Q: What does r2SCAN give for GeO₆Sc₂Sn in R3?
A: The electron band mass is 0.78 m₀.